crystal  symmetry  system  functional  remark  result
EuRu4P12  Im-3  -  r²SCAN  doubtful  average DOS within approximately ±0.4 eV of the Fermi level 0.294 states/eV per atom; degree of spin polarisation around EF 29.45 %
NaLiCl2  R-3m  (11-20) surface, 11.3 Å film  GGA-PBE  doubtful: it includes the strain energy of another functional's geometry  E_surf 0.25 J/m²
Ge3SiO8  C2, #5  In_{Ge} (site 2 of 2), substitution level 1/6  r²SCAN  -  computed max. energy gap near EF 3.784 eV; computed energy separation between the highest filled and lowest empty states 0.095 eV
BiInO3 (1 0 0)  Pnma, #62  6.1 Å thick film  GGA-PBE  -  E_surf 0.56 J/m²
hexagonal WC  -  Mo_{W}, 12.5% Mo doping  GGA-PBE  -  length of lattice vector a 2.919 angstrom; lattice parameter c 2.844 angstrom; mean dopant-site bond length (CN = 6) 2.208 angstrom; ΔV/V (per-atom volumes) -0.137 %
chalcopyrite AgInSe2  I-42d  (110) surface, 13.1 Å film  optB86b-vdW  doubtful: it includes the strain energy of another functional's geometry  E_surf 0.42 J/m²
GeBiSbS4  R3m, #160  -  rev-vdW-DF2  -  length of lattice vector a 3.913 angstrom; lattice parameter c 37.69 angstrom
C  -  Li substituting for C in a sheet, 1.39% Li  HSE  doubtful: the k-mesh, or the interpolation on it, may be too coarse  computed max. energy gap near EF 0.666 eV; computed energy separation between the highest filled and lowest empty states 0.666 eV; net spin magnetic moment per cell 1 Bohr magnetons; maximum local spin moment 0.275 Bohr magnetons
Mo4S5Se3  P3m1  neutral Mo-on-Se antisite (site 3 of 3), 36-atom cell  rev-vdW-DF2  -  net spin magnetic moment per cell 1.925 Bohr magnetons; maximum local spin moment 1.466 Bohr magnetons
Co9Cu (0 1 0)  Amm2, #38  18.8 Å thick film  GGA-PBE  -  E_surf 2.55 J/m²
half-Heusler MgCuBi  F-43m  (110) surface, 11.2 Å film  optB88-vdW  doubtful: it includes the strain energy of another functional's geometry  E_surf 0.68 J/m²
MgCd2Te3 (11-20)  P3m1, #156  4.6 Å thick film  PBE+D3(BJ)  doubtful: it includes the strain energy of another functional's geometry  E_surf 0.41 J/m²
SrAlSi  P-6m2, #187  Bi_{Si}, substitution level 1/8  GGA-PBEsol  -  average DOS within approximately ±0.4 eV of the Fermi level 0.423 states/eV per atom
SnSi3Ge2N8  Pm, #6  -  GGA-PBEsol  -  energy of mixing ΔE_mix (reference states: Si2GeN4 and Sn2GeN4, both in space group P21/m) 64.98 meV atom⁻¹
ScGa3O6  Cm, #8  V_{O}⁰ (next to 3 Ga), 30-atom supercell, referenced to the pure elements  SevenNet-l3i5+D3(BJ) (machine-learned potential)  -  defect formation energy 4.55 eV
CaH4CdO4  -  V_{H}⁰ (site 2 of 2) in a sheet, supercell size: 20 atoms  GGA-PBE  doubtful  electron affinity 3.99 eV